DFT results

Within r2SCAN+rVV10, the (1 1 0) Bi₂₃MoAs₈Te₂₄ surface in Cm is found to have an E_surf of 0.38 J/m2.

the (0 0 1) BaSrCaH₄Cl₂ surface in I4mm was studied in DFT-r2SCAN, where its E_surf equals 0.19 J/m2.

the (1 0 3) ScTi₂N₂ surface in Immm was studied in DFT-r2SCAN, where its E_surf equals 1.60 J/m2.

Within r2SCAN+rVV10, the (011̄1) facet of BiSI (bismuth sulfide iodide) in P3̄m1 is found to have an E_surf of 0.28 J/m2.

The (151) surface of Nd5NSe4 in C2/m was studied in DFT-r2SCAN, where its E_surf equals 0.59 J/m2.

Within DFT-r2SCAN, the (0 0 1) TaSn₂ surface in Fddd is found to have an E_surf of 1.13 J/m2.

Within DFT-r2SCAN, the (1 1 3) LiBeGaAs₂ surface in P4̄m2 is found to have an E_surf of 0.65 J/m2.

The (11-20) surface of ThTc3B2 in P6/mmm was studied in DFT-r2SCAN, where its E_surf equals 2.14 J/m2.

Within DFT-r2SCAN, the (0 1 0) CuGa₁₅As₁₅I surface in Cm is found to have an E_surf of 0.61 J/m2.

The (011) surface of Er2RhSi2B in Fddd was studied in r2SCAN+rVV10, where its E_surf equals 1.55 J/m2.

The (031) surface of Ca7Zn8PdO16 in Pmn21 was studied in DFT-r2SCAN (remark: may be polar), where its E_surf equals 1.15 J/m2.

the (0 0 1) DyCo₂In surface in Pmma was studied in DFT-r2SCAN, where its E_surf equals 0.93 J/m2.